Niobium at the hafnium position in SnHfS$_{4}$ (P2/m) (under +1.5% of biaxial strain in the (100) plane ({0001} on the underlying hexagonal axes), 1 in 4) was studied in PET-MAD-S 1.6+D3(BJ) (machine-learned potential), where its energy of substitution equals 1.9 eV. Lead at the gallium position in α2-GaTi$_{3}$ (1 in 6) was studied in DFT-PBEsol, where its energy of substitution equals 1.2 eV. Within DFT-PBE, tin at the silicon position in C54 titanium disilicide (under +2.4% of biaxial strain in the (001) plane, 1 in 24) is found to have an energy of substitution of 1.1 eV. Zirconium at the niobium position in Ru$_{2}$MoNb (P4/mmm) (1 in 8) was studied in PET-OMat-S (machine-learned potential), where its energy of substitution equals -0.5 eV. Bismuth at the zirconium position in hafnium zirconate (HfZrO$_{4}$) (P-4m2) (1 in 4) was studied in revPBE (remark: doubtful: it includes the strain energy of another functional's geometry), where its energy of substitution equals 8.0 eV. Within PBE+D3(BJ), iodine at the selenium position in Sn$_{2}$S$_{3}$Se (Pmc2$_{1}$) (1 in 4) (remark: doubtful) is found to have an energy of substitution of 0.0 eV. Molybdenum at the tantalum position in VTaC$_{2}$ (R-3m) (1 in 7) was studied in DFT-PBE (remark: doubtful: it includes the strain energy of another functional's geometry), where its energy of substitution equals 1.3 eV. Within SevenNet-l3i5 (machine-learned potential), phosphorus at the selenium position (next to 3 Sb) in BiSb$_{3}$Se$_{3}$Te$_{3}$ (Cm) (1 in 9) (remark: doubtful: it includes the strain energy of another functional's geometry) is found to have an energy of substitution of 1.0 eV. Within PBE+D3(BJ), zirconium at the hafnium position in PtHfSe$_{3}$Te (P3m1) (1 in 4) is found to have an energy of substitution of -0.1 eV. Se substituting for Te in Na2Te (Pnma) (1 in 8) was studied in PBE+D3(BJ) (remark: doubtful: it includes the strain energy of another functional's geometry), where its energy of substitution equals -0.4 eV. Copper at the lithium position (next to 1 Cd, 10 Li and 3 Zn) in ZnCdLi$_{6}$ (R-3m) (1 in 24) was studied in DFT-PBEsol, where its energy of substitution equals 0.0 eV. Within SevenNet-l3i5 (machine-learned potential), N substituting for O in TiO (Pm-3m) (1 in 12) is found to have an energy of substitution of 2.8 eV. Si substituting for P in rock-salt InP (Fm-3m) (1 in 16) was studied in DFT (r2SCAN) (remark: doubtful: it includes the strain energy of another functional's geometry), where its energy of substitution equals 1.3 eV. Niobium at the tungsten position in a sheet of WSeTe (1 in 12) was studied in MACE-MPA-0+D3(BJ) (machine-learned potential), where its energy of substitution equals -1.3 eV. Within DFT-PBE, V substituting for W (site 3 of 3) in W3MoO12 (P4) (1 in 6) (remark: doubtful) is found to have an energy of substitution of 1.8 eV. Within DFT-PBE, P substituting for Te in TeS3 (Im-3m) (1 in 8) is found to have an energy of substitution of -0.3 eV.